Within r²SCAN+rVV10, (Zn, Ti)-codoped w-GaN with Zn on 16.7% and Ti on 16.7% of cation sites ((0001) film, ε_xx = ε_yy = 0%, single SQS cell (Ga32Zn8Ti8N48)) (remark: not checked against measurements) is found to have an a-axis lattice constant of 3.209 Å and a c lattice parameter of 5.182 Å.
Within PBEsol, InPtLi2 in F-43m is found to have a cell parameter a of 6.2933 Å.
Within r2SCAN, Sr-doped rocksalt ZnO with 4.17% of the cation sites substituted (zero stress, one Zn46Sr2O48 special quasirandom structure (SQS)) (remark: not checked against measurements) is found to have an a-axis lattice constant of 4.310 Å.
B-doped layered hexagonal AlN (8.33% of cation sites, layers held flat) (zero stress, one Al44B4N48 special quasirandom structure (SQS)) was studied in r²SCAN+rVV10 (remark: not checked against measurements), where its a-axis lattice constant equals 3.203 Å and its c lattice parameter equals 4.285 Å.
Within RPBE, D022 NbPd3 in I4/mmm is found to have a cell parameter a of 3.9582 Å and a unit-cell parameter c of 8.135 Å. Experimentally, it has a = 3.895, c = 7.913 Å (D022).
Within r²SCAN+rVV10, polar orthorhombic (Pca21) HfO2 with Al on 12.5% of the cation sites and compensating vacancies on 3.12% of the O sites ((111) film at -2% biaxial strain, one quasi-random Hf28Al4O62 cell) (remark: not checked against measurements; a more distorted form of the stress-free polar phase is lower) is found to have an a-axis lattice constant of 5.194 Å, a lattice constant b of 4.936 Å and a c lattice parameter of 4.985 Å.
Within r²SCAN+rVV10, Sc-doped layered hexagonal GaN (25% of cation sites, layers held flat) (epitaxial constraint: wurtzite-phase (0001), biaxial strain -2%, single quasirandom configuration, Ga36Sc12N48) (remark: not checked against measurements) is found to have an a-axis lattice constant of 3.202 Å and a c lattice parameter of 5.144 Å.
Within r²SCAN+rVV10, wurtzite GaN with Be on 12.5% of the cation sites and Si on 12.5% of the cation sites (stress-free, one quasi-random Ga36Be6Si6N48 cell) (remark: not checked against measurements) is found to have an a-axis lattice constant of 3.104 Å and a c lattice parameter of 5.058 Å.
a random bcc W0.75V0.25 alloy was studied in r2SCAN, where its lattice parameter (a) equals 3.124 Å, its average V-V nearest-neighbor distance equals 2.688 Å, its average V-W bond length equals 2.693 Å and its average W-W nearest-neighbor distance equals 2.716 Å.
Within r²SCAN+rVV10, HfO2:Ti (Pca2₁, Ti on 12.5% of cation sites) ((111) film, ε_xx = ε_yy = -2%, single SQS cell (Hf28Ti4O64)) (remark: not checked against measurements) is found to have an a-axis lattice constant of 5.161 Å, a lattice constant b of 4.941 Å and a c lattice parameter of 4.981 Å.
Within r2SCAN, Be/O co-substituted zinc-blende AlN with cation-site Be and anion-site O fractions of 8.33% and 8.33% respectively (zero stress, one Al44Be4N44O4 special quasirandom structure (SQS)) (remark: not checked against measurements) is found to have an a-axis lattice constant of 4.342 Å.
In-doped layered hexagonal GaN (8.33% of cation sites, layers held flat) (zero stress, one Ga44In4N48 special quasirandom structure (SQS)) was studied in PBEsol (remark: not checked against measurements), where its a-axis lattice constant equals 3.339 Å and its c lattice parameter equals 4.762 Å.
Within r²SCAN+rVV10, Ruddlesden-Popper Sr3Ti2O7 with 4 Sr replaced by Pb per 2 formula units (lowest arrangement found, stress-free, space group C2/m, the ideal Ruddlesden-Popper cell's axes a ≤ b) (remark: not checked against measurements; functionals give different space groups) is found to have an a-axis lattice constant of 3.886 Å, a lattice parameter b of 4.046 Å, a unit cell parameter c of 20.395 Å, a formula unit volume V_fu of 159.29 Å^3, a mean interoctahedral B–X–B bond angle of 172.5 ° and a maximum deviation of the cell angles from 90° of 6.5 °.
(Sr, Sn)-codoped w-GaN with Sr on 4.17% and Sn on 4.17% of cation sites (zero stress, one Ga44Sr2Sn2N48 special quasirandom structure (SQS)) was studied in LDA (remark: not checked against measurements), where its a-axis lattice constant equals 3.197 Å and its c lattice parameter equals 5.196 Å.
Within PBEsol, wurtzite GaN with 8.33% Mg on the cation sublattice and 8.33% O on the anion sublattice (zero stress, one Ga44Mg4N44O4 special quasirandom structure (SQS)) (remark: not checked against measurements) is found to have an a-axis lattice constant of 3.195 Å and a c lattice parameter of 5.192 Å.
Nb/N co-doped SrHfO3 perovskite (1 Nb replacing Hf and 1 N replacing O per 8 f.u.) (zero-stress geometry in P1, lowest-energy atomic arrangement found, axes chosen so that a_pc ≤ b_pc ≤ c_pc) was studied in PBEsol (remark: not checked against measurements), where its a-axis lattice constant equals 4.052 Å, its lattice parameter b equals 4.059 Å, its unit cell parameter c equals 4.088 Å, its formula unit volume V_fu equals 67.23 Å^3, its mean interoctahedral B–X–B bond angle equals 157.2 ° and its maximum deviation of the cell angles from 90° equals 0.3 °.